Crystal; System; Functional; Remark; Result
the aqueous cleavage of the Si-O bond of SiF2-O in the ring SiF2O(SiH2O) (a cluster model of strained SiO2) by HF with H3O⁺; 3 further explicit waters, etchant at 1 mol/L, its parts already together, an alternative to the lowest path found, associative path; DLPNO-CCSD(T)/CBS//B3LYP-D4 plus ωB97M-V/SMD solvation; "this method missed its lab check; rough, as a constrained structure stands in for a saddle"; effective activation Gibbs energy at 25 °C (maximum rise above the lowest preceding minimum, reactants included) 38.0 kJ mol⁻¹
Si–O bond cleavage in the silicon oxynitride cluster model Si(OH)3-OSi(NH2)3 by HF together with H3O⁺ in aqueous solution; with 3 extra water molecules treated explicitly, 1 mol L⁻¹ preassembled etchant, via an associative pathway; ωB97M-V/C-PCM//B3LYP-D4; this method missed its lab check; "effective activation Gibbs energy at 25 °C (maximum rise above the lowest preceding minimum, reactants included) 33.2 kJ mol⁻¹; decadic logarithm of the Eyring–Polanyi rate per bond in s⁻¹ at 25 °C with the pre-formed etchant complex at 1 mol dm⁻³ 7.0"
the aqueous oxidation of the Si-Si bond of SiH(OH)-Si on an edge of a ten-atom cage cut from silicon and capped with H, as on a (100) face (a cluster model of silicon) by H2O2 with HF; 3 further explicit waters, etchant at 1 mol/L, its parts already together, multistep oxidation; LC-ωPBE-D3(BJ)/SMD//B3LYP-D4; this method missed its lab check; "effective activation Gibbs energy at 25 °C (maximum rise above the lowest preceding minimum, reactants included) 92.1 kJ mol⁻¹; decadic logarithm of the Eyring–Polanyi rate per bond in s⁻¹ at 25 °C with the pre-formed etchant complex at 1 mol dm⁻³ -3.3"
aqueous-phase oxidation of Si(OH)2-Si at its Si-Si bond (edge site, H-passivated Si10 cluster, (100) model) by H2O2 with F⁻; stepwise oxidation, alternative to the lowest path found, 3 added explicit waters, 1 M preassembled etchant; LC-ωPBE-D3(BJ)/SMD//B3LYP-D4; this method missed its lab check; effective activation Gibbs energy at 25 °C (maximum rise above the lowest preceding minimum, reactants included) 91.8 kJ mol⁻¹
Si–N bond cleavage in the silicon nitride cluster model Si(NH2)F2-NHSiH3 by F⁻ with NH4⁺ in aqueous solution; with 3 extra water molecules treated explicitly, 1 mol L⁻¹ preassembled etchant, via an associative pathway; r2SCAN-D4/SMD//B3LYP-D4; "this method missed its lab check; probably overstates the barrier, as another protonated group would leave first; ωB97M-V's Si-N barriers are far below those from measured etch rates"; "effective activation Gibbs energy at 25 °C (maximum rise above the lowest preceding minimum, reactants included) 28.4 kJ mol⁻¹; decadic logarithm of the Eyring–Polanyi rate per bond in s⁻¹ at 25 °C with the pre-formed etchant complex at 1 mol dm⁻³ 7.8"
HCl-mediated splitting of the Zr–O bond in the ZrF3-OSi(OH)3 cluster model of zirconium silicate in aqueous media; 3 extra explicit H2O, [preassociated etchant] = 1 M, via initial coordination of the entering group to the metal; ωB97M-V/C-PCM//B3LYP-D4; "this method missed its lab check; the metal has fewer neighbors than in many solids, so may react far more easily than its film; the metal may hold too few waters; ωB97M-V's barriers on metals are below measured ones; forms with a further bridge, which can be much lower, were left out"; "effective activation Gibbs energy at 25 °C (maximum rise above the lowest preceding minimum, reactants included) 37.5 kJ mol⁻¹; decadic logarithm of the Eyring–Polanyi rate per bond in s⁻¹ at 25 °C with the pre-formed etchant complex at 1 mol dm⁻³ 6.2"
HF2⁻-mediated Si–Ge bond breaking with NH4⁺ participation in the SiGe model compound SiH(GeH3)2-GeH3 in water; with 3 extra water molecules treated explicitly, 1 mol L⁻¹ preassembled etchant, via an associative pathway; PBE0-D3(BJ)/SMD//B3LYP-D4; "this method missed its lab check; ωB97M-V's barriers for Ge and SiGe are far above those from measured etch rates"; "effective activation Gibbs energy at 25 °C (maximum rise above the lowest preceding minimum, reactants included) 104.3 kJ mol⁻¹; decadic logarithm of the Eyring–Polanyi rate per bond in s⁻¹ at 25 °C with the pre-formed etchant complex at 1 mol dm⁻³ -5.5"
aqueous reaction of the OH⁻ ion with TiF3-NHTi(OH)3 (a model cluster for the oxidised surface of titanium nitride) that breaks the Ti–N bond; hydrolytic pathway, 1 M etchant, 3 added explicit waters; PBE0-D3(BJ)/SMD//B3LYP-D4; "this method missed its lab check; rough, as its top isn't a saddle; the metal has fewer neighbors than in many solids, so may react far more easily than its film; the metal may hold too few waters; ωB97M-V's barriers on metals are below measured ones; forms with a further bridge, which can be much lower, were left out"; "effective activation Gibbs energy at 25 °C (maximum rise above the lowest preceding minimum, reactants included) 17.8 kJ mol⁻¹; log10 k (Eyring, per bond, k in s⁻¹, 25 °C, 1 M etchant) 9.7"